Calculated properties

Compound & Space group & Method & Remark & Result \\
\hline
CsSbH & C2/m & PBEsol & - & shear modulus (Hill average) 5.22 GPa; Young's modulus (Hill average) 13.26 GPa; Poisson's ratio (Hill average) 0.270; longitudinal speed of sound in a polycrystal 1.947 km/s; transverse speed of sound in a polycrystal 1.093 km/s \\
BaPbSn2O6 & P4/mmm & MACE-MPA-0 (machine-learned potential) & - & shear modulus (Hill average) 79.00 GPa; Young's modulus (Hill average) 198.8 GPa; elastic constant C11 241.8 GPa; elastic constant C12 85.83 GPa; elastic constant C13 82.45 GPa; elastic constant C33 248.3 GPa \\
tetragonal AlCrY$_{2}$O$_{6}$ & P4/mmm & CHGNet 0.3.0 (machine-learned potential) & not the ground state & shear modulus (Hill average) 95.75 GPa; Young's modulus (Hill average) 249.5 GPa; elastic constant C11 333.4 GPa; elastic constant C12 168.4 GPa; elastic constant C13 135.4 GPa; elastic constant C33 352.8 GPa \\
tetragonal Co$_{12}$La & I4/mmm & PET-OMat-S (machine-learned potential) & - & shear modulus (Hill average) 62.47 GPa; Young's modulus (Hill average) 163.3 GPa; elastic constant C11 246.1 GPa; elastic constant C12 63.95 GPa; elastic constant C13 101.2 GPa; elastic constant C33 248.5 GPa \\
tetragonal Pd$_{6}$RhW & P4/mmm & SevenNet-l3i5 (machine-learned potential) & - & shear modulus (Hill average) 57.28 GPa; Young's modulus (Hill average) 156.6 GPa; elastic constant C11 285.8 GPa; elastic constant C12 125.2 GPa; elastic constant C13 176.0 GPa; elastic constant C33 245.1 GPa \\
Ag4Sn & C2/m & HSE06 & - & shear modulus (Hill average) 24.18 GPa; Young's modulus (Hill average) 66.13 GPa; Poisson's ratio (Hill average) 0.368; longitudinal speed of sound in a polycrystal 3.443 km/s; transverse speed of sound in a polycrystal 1.575 km/s; elastic Debye temperature 198.9 K \\
orthorhombic Ni$_{2}$Co$_{3}$Ir & Amm2 & SevenNet-0 (machine-learned potential) & - & shear modulus (Hill average) 64.94 GPa; Young's modulus (Hill average) 176.1 GPa; Poisson's ratio (Hill average) 0.356; longitudinal speed of sound in a polycrystal 4.982 km/s; transverse speed of sound in a polycrystal 2.359 km/s; elastic Debye temperature 349.7 K \\
hexagonal Zr$_{5}$HfO$_{6}$ & P$\bar{6}$2m & r2SCAN & - & shear modulus (Hill average) 129.4 GPa; Young's modulus (Hill average) 322.3 GPa; elastic constant C11 367.2 GPa; elastic constant C12 111.5 GPa; elastic constant C13 139.8 GPa; elastic constant C33 386.2 GPa \\
TiMnPdCd & Pmmm & PET-OMat-S (machine-learned potential) & doubtful: it relaxed to a cell whose proportions differ from the given one's by over 8% & shear modulus (Hill average) 41.14 GPa; Young's modulus (Hill average) 106.7 GPa; Poisson's ratio (Hill average) 0.297; longitudinal speed of sound in a polycrystal 4.112 km/s; transverse speed of sound in a polycrystal 2.208 km/s; elastic Debye temperature 292.4 K \\
Ru3Ir2Cu2 & R-3m & MACE-MPA-0 (machine-learned potential) & - & shear modulus (Hill average) 125.5 GPa; Young's modulus (Hill average) 322.5 GPa; elastic constant C11 500.5 GPa; elastic constant C12 183.8 GPa; elastic constant C13 127.5 GPa; elastic constant C33 394.6 GPa \\
trigonal Cd$_{4}$STe$_{3}$ & P3m1 & r2SCAN & - & shear modulus (Hill average) 14.01 GPa; Young's modulus (Hill average) 37.94 GPa; elastic constant C11 62.28 GPa; elastic constant C12 35.33 GPa; elastic constant C13 29.94 GPa \\
rhombohedral Co$_{3}$Al$_{3}$Ti$_{2}$ & R$\bar{3}$m & EAM (force field) & - & shear modulus (Hill average) 43.10 GPa; Young's modulus (Hill average) 115.9 GPa; elastic constant C11 194.7 GPa; elastic constant C12 96.65 GPa; elastic constant C13 85.29 GPa; elastic constant C33 197.7 GPa \\
trigonal NiMnSe$_{2}$O$_{8}$ & P$\bar{3}$m1 & MACE-MPA-0 (machine-learned potential) & not the ground state & shear modulus (Hill average) 25.09 GPa; Young's modulus (Hill average) 68.49 GPa; elastic constant C11 142.5 GPa; elastic constant C12 80.55 GPa; elastic constant C13 54.65 GPa; elastic constant C33 110.8 GPa \\
trigonal Co$_{8}$W$_{2}$MoTa & P3m1 & PET-OMat-S (machine-learned potential) & - & shear modulus (Hill average) 105.9 GPa; Young's modulus (Hill average) 273.9 GPa; elastic constant C11 393.2 GPa; elastic constant C12 142.7 GPa; elastic constant C13 140.0 GPa; elastic constant C33 360.4 GPa \\
trigonal SnMgSeTe & P3m1 & rVV10 & - & shear modulus (Hill average) 8.25 GPa; Young's modulus (Hill average) 22.40 GPa; elastic constant C11 45.57 GPa; elastic constant C12 24.46 GPa; elastic constant C13 14.47 GPa; elastic constant C33 40.56 GPa \\
ZrPdGe & P-6m2 & PET-OMAD-S (machine-learned potential) & - & shear modulus (Hill average) 63.08 GPa; Young's modulus (Hill average) 165.2 GPa; energy relative to the Pnma structure 131.4 meV/atom; Poisson's ratio (Hill average) 0.310; longitudinal speed of sound in a polycrystal 5.090 km/s; transverse speed of sound in a polycrystal 2.672 km/s \\